Computed values

Within r²SCAN, an O atom (bonded to 2 Ga and 1 Zn; 3.27 Å from the defect) at an O vacancy (charge +2; the missing O was bonded to 2 Ga and 1 Zn; nearest metals Ga at 2.0 Å, Ga at 2.4 Å, Zn at 2.9 Å, Ga at 3.0 Å and Zn at 3.7 Å) in amorphous Ga-Zn-O with Ga:Zn = 2:1 (remark: such values missed their lab check; a learned potential made the glass; includes a lasting rearrangement of the glass) is found to have a quadrupole coupling C_Q of ¹⁷O of 4.50 MHz and a field-gradient asymmetry η of 0.88.

An O atom (bonded to 3 Ga at 1.86 to 1.90 Å) (the higher in coupling of 2 such) in Ga₂O₃ in the amorphous state (defect-free, quenched sample 8) was studied in r²SCAN with semicore states (remark: such values missed their lab check; a learned potential made the glass), where its quadrupole coupling C_Q of ¹⁷O equals 6.00 MHz.

An O atom (bonded to 1 In and 2 Ga; 3.29 Å from the defect) at an O vacancy holding two H (charge +2; as one H on metal and a hydroxyl; the missing O was bonded to 1 In and 2 Ga; nearest metals Ga at 1.8 Å, In at 2.2 Å, Ga at 2.5 Å, Ga at 3.4 Å and Ga at 3.8 Å) in amorphous oxide with a metal composition of In:Ga:Zn = 2:3:1 was studied in r²SCAN (remark: such values missed their lab check; a learned potential made the glass), where its quadrupole coupling C_Q of ¹⁷O equals 4.93 MHz and its field-gradient asymmetry η equals 0.57.

An O atom (bonded to 1 In and 2 Ga; 3.17 Å from the defect) at interstitial H (charge +1; as a hydroxyl; nearest metals Ga at 2.4 Å, Ga at 2.5 Å, Ga at 2.6 Å, In at 2.8 Å and Ga at 2.8 Å) in amorphous In-Ga-O with In:Ga = 1:5 was studied in r²SCAN (remark: such values missed their lab check; a learned potential made the glass), where its quadrupole coupling C_Q of ¹⁷O equals 5.25 MHz and its field-gradient asymmetry η equals 0.48.

Within r²SCAN, an O atom (bonded to 3 In and 1 Ga; 3.52 Å from the defect) at interstitial H (charge -1; as H on metal; nearest metals Ga at 1.5 Å, In at 2.0 Å, In at 2.8 Å, Ga at 3.1 Å and In at 3.5 Å) in amorphous In-Ga-O with In:Ga = 1:1 (remark: such values missed their lab check; a learned potential made the glass; usually not the lowest form at this charge; the sign means little, as η is near 1) is found to have a quadrupole coupling C_Q of ¹⁷O of 2.38 MHz and a field-gradient asymmetry η of 0.91.

An O atom (bonded to 1 In and 2 Ga; to 2 In and 1 Ga without the defect; 1.51 Å from the defect) at an O vacancy holding one H (charge -1; as H on metal; the missing O was bonded to 3 Ga; nearest metals Ga at 2.0 Å, Ga at 2.0 Å, Ga at 2.6 Å, In at 3.2 Å and Ga at 3.3 Å) in amorphous In-Ga-O with In:Ga = 1:2 was studied in r²SCAN (remark: such values missed their lab check; a learned potential made the glass; metals trap two of the electrons, and in HSE06 such forms are almost never as stable as charge +1), where its quadrupole coupling C_Q of ¹⁷O equals 4.87 MHz and its field-gradient asymmetry η equals 0.41.

An O atom (bonded to 1 Ga and 2 Zn at 1.81 to 1.98 Å) in amorphous oxide with a metal composition of In:Ga:Zn = 1:3:6 (defect-free, quenched sample 6) was studied in r²SCAN with semicore states (remark: such values missed their lab check; a learned potential made the glass), where its quadrupole coupling C_Q of ¹⁷O equals 4.22 MHz.

Within LAK on r²SCAN geometries, an O atom (bonded to 1 In and 3 Zn; 2.90 Å from the defect) at an O vacancy (charge 0; the missing O was bonded to 2 In and 1 Zn; nearest metals Zn at 1.2 Å, In at 1.9 Å, In at 2.1 Å, Zn at 3.2 Å and Zn at 3.4 Å) in amorphous In-Zn oxide (In:Zn = 1:3) (remark: such values missed their lab check; a learned potential made the glass; the sign means little, as η is near 1) is found to have a quadrupole coupling C_Q of ¹⁷O of -1.07 MHz.

Within LAK on r²SCAN geometries, an O atom (neighbours Ga at 1.83 Å (which has 4 O), Zn at 1.97 Å (5 O), In at 2.05 Å (5 O); 3.6 Å from the defect) at an O vacancy (charge 0; the missing O was bonded to 2 Ga and 2 Zn; nearest metals Ga at 1.3 Å, Zn at 1.8 Å, Zn at 2.0 Å, Ga at 2.4 Å and Ga at 3.2 Å) in amorphous oxide with a metal composition of In:Ga:Zn = 1:2:1 (remark: such values missed their lab check; a learned potential made the glass; includes a lasting rearrangement of the glass) is found to have a quadrupole coupling C_Q of ¹⁷O of 3.83 MHz and a field-gradient asymmetry η of 0.52.

An O atom (bonded to 1 Ga and 3 Zn; 3.31 Å from the defect) at an O vacancy (charge 0; the missing O was bonded to 4 Zn; nearest metals Zn at 1.5 Å, Zn at 1.6 Å, Zn at 1.9 Å, Zn at 2.2 Å and Zn at 3.1 Å) in amorphous Ga-Zn-O with Ga:Zn = 1:2 was studied in HSE06 on r²SCAN geometries (remark: such values missed their lab check; a learned potential made the glass), where its quadrupole coupling C_Q of ¹⁷O equals 2.37 MHz.

An O atom (bonded to 3 In and 1 Zn; 3.43 Å from the defect) at an O vacancy holding two H (charge +2; as one H on metal and a hydroxyl; the missing O was bonded to 3 In and 1 Zn; nearest metals In at 2.1 Å, In at 2.1 Å, In at 2.6 Å, Zn at 2.9 Å and In at 3.2 Å) in amorphous In-Zn-O with In:Zn = 2:1 was studied in r²SCAN (remark: such values missed their lab check; a learned potential made the glass), where its quadrupole coupling C_Q of ¹⁷O equals 2.91 MHz and its field-gradient asymmetry η equals 0.28.

An O atom (bonded to 2 In and 1 Ga; 2.62 Å from the defect) at interstitial H (charge -1; as H on metal; nearest metals In at 1.8 Å, In at 2.2 Å, Ga at 2.7 Å, Zn at 2.8 Å and Ga at 2.9 Å) in amorphous oxide with a metal composition of In:Ga:Zn = 2:1:2 was studied in r²SCAN (remark: such values missed their lab check; a learned potential made the glass; usually not the lowest form at this charge), where its quadrupole coupling C_Q of ¹⁷O equals 4.90 MHz and its field-gradient asymmetry η equals 0.29.

An O atom (bonded to 1 In and 2 Zn; 3.87 Å from the defect) at interstitial H (charge +1; as a hydroxyl; nearest metals Zn at 2.4 Å, Zn at 2.5 Å, In at 2.7 Å, In at 2.7 Å and Zn at 3.0 Å) in amorphous In-Zn-O with In:Zn = 1:2 was studied in HSE06 on r²SCAN geometries (remark: such values missed their lab check; a learned potential made the glass), where its quadrupole coupling C_Q of ¹⁷O equals 4.26 MHz.

An O atom (bonded to 1 Ga and 2 Zn; 3.51 Å from the defect) at an O vacancy (charge +2; the missing O was bonded to 2 Ga and 1 Zn; nearest metals Ga at 2.7 Å, Ga at 3.2 Å, Ga at 3.3 Å, Zn at 3.4 Å and Ga at 3.5 Å) in amorphous Ga-Zn-O with Ga:Zn = 1:1 was studied in r²SCAN (remark: such values missed their lab check; a learned potential made the glass; includes a lasting rearrangement of the glass), where its quadrupole coupling C_Q of ¹⁷O equals 4.30 MHz and its field-gradient asymmetry η equals 0.51.

An O atom (bonded to 3 In and 1 Zn at 1.95 to 2.25 Å) in amorphous In-Ga-Zn oxide (In:Ga:Zn = 4:1:1) (defect-free, quenched sample 5) was studied in r²SCAN with semicore states (remark: such values missed their lab check; a learned potential made the glass), where its quadrupole coupling C_Q of ¹⁷O equals 4.54 MHz.

An O atom (bonded to 1 In and 3 Ga; to 1 In and 2 Ga without the defect; 3.87 Å from the defect) at interstitial H (charge -1; as H on metal; nearest metals In at 1.8 Å, Ga at 2.0 Å, Zn at 2.0 Å, Ga at 2.8 Å and Ga at 3.1 Å) in amorphous oxide with a metal composition of In:Ga:Zn = 3:2:1 was studied in LAK on r²SCAN geometries (remark: such values missed their lab check; a learned potential made the glass; usually not the lowest form at this charge), where its quadrupole coupling C_Q of ¹⁷O equals -3.40 MHz.

Within HSE06 on r²SCAN geometries, an O atom (neighbours Ga at 1.83 Å (which has 4 O), Ga at 1.89 Å (5 O), Ga at 1.93 Å (3 O); 3.0 Å from the defect) at an O vacancy (charge 0; the missing O was bonded to 3 Ga; nearest metals Ga at 1.5 Å, Ga at 1.6 Å, Ga at 2.3 Å, Ga at 3.4 Å and Ga at 3.4 Å) in amorphous Ga-Zn-O with Ga:Zn = 5:1 (remark: such values missed their lab check; a learned potential made the glass) is found to have a quadrupole coupling C_Q of ¹⁷O of 4.93 MHz and a field-gradient asymmetry η of 0.26.

Within LAK on r²SCAN geometries, an O atom (bonded to 1 In and 2 Ga; 3.29 Å from the defect) at an O vacancy (charge 0; the missing O was bonded to 1 Ga and 2 Zn; nearest metals Zn at 1.5 Å, Ga at 1.7 Å, Zn at 1.9 Å, Ga at 3.2 Å and In at 3.6 Å) in amorphous In-Ga-Zn oxide (In:Ga:Zn = 1:4:1) (remark: such values missed their lab check; a learned potential made the glass; includes a lasting rearrangement of the glass) is found to have a quadrupole coupling C_Q of ¹⁷O of 5.65 MHz.

Within HSE06 on r²SCAN geometries, an O atom (bonded to 3 In and 1 Zn; 3.55 Å from the defect) at an O vacancy (charge +2; the missing O was bonded to 4 In; nearest metals In at 2.2 Å, In at 2.4 Å, In at 2.5 Å, In at 2.8 Å and Zn at 3.3 Å) in amorphous oxide with a metal composition of In:Ga:Zn = 3:1:1 (remark: such values missed their lab check; a learned potential made the glass; includes a lasting rearrangement of the glass) is found to have a quadrupole coupling C_Q of ¹⁷O of 3.19 MHz.

An O atom (bonded to 3 In and 1 Zn; 3.26 Å from the defect) at an O vacancy holding one H (charge +1; as H on metal; the missing O was bonded to 1 In and 3 Zn; nearest metals In at 2.0 Å, Zn at 2.1 Å, Zn at 2.3 Å, Zn at 3.1 Å and Zn at 3.2 Å) in amorphous In-Zn-O with In:Zn = 1:5 was studied in HSE06 on r²SCAN geometries (remark: such values missed their lab check; a learned potential made the glass), where its quadrupole coupling C_Q of ¹⁷O equals 1.98 MHz.

Within HSE06 on r²SCAN geometries, an O atom (bonded to 3 In and 1 Ga; 3.11 Å from the defect) at interstitial H (charge -1; as H on metal; nearest metals In at 2.0 Å, In at 2.0 Å, Ga at 3.0 Å, Ga at 3.2 Å and In at 3.5 Å) in amorphous In-Ga-O with In:Ga = 2:1 (remark: such values missed their lab check; a learned potential made the glass; usually not the lowest form at this charge; includes a lasting rearrangement of the glass) is found to have a quadrupole coupling C_Q of ¹⁷O of 3.20 MHz.

Within HSE06 on r²SCAN geometries, an O atom (bonded to 2 Ga and 1 Zn; 2.86 Å from the defect) at an O vacancy (charge +2; the missing O was bonded to 2 In and 1 Ga; nearest metals Ga at 2.1 Å, In at 2.3 Å, In at 3.2 Å, In at 3.2 Å and Zn at 4.0 Å) in underdense amorphous InGaZnO₄ of density 4.75 g/cm³ (remark: such values missed their lab check; a learned potential made the glass; includes a lasting rearrangement of the glass) is found to have a quadrupole coupling C_Q of ¹⁷O of 5.25 MHz.

Within r²SCAN with semicore states, an O atom (bonded to 4 In at 2.15 to 2.20 Å) in amorphous In-Zn-O with In:Zn = 5:1 (defect-free, quenched sample 4) (remark: such values missed their lab check; a learned potential made the glass) is found to have a quadrupole coupling C_Q of ¹⁷O of 1.72 MHz.

An O atom (bonded to 2 In and 1 Ga; 2.51 Å from the defect) at interstitial H (charge -1; as H on metal; nearest metals In at 2.0 Å, In at 2.1 Å, In at 2.1 Å, In at 2.4 Å and In at 4.0 Å) in amorphous In-Ga-O with In:Ga = 3:1 was studied in LAK on r²SCAN geometries (remark: such values missed their lab check; a learned potential made the glass; usually not the lowest form at this charge), where its quadrupole coupling C_Q of ¹⁷O equals 5.46 MHz.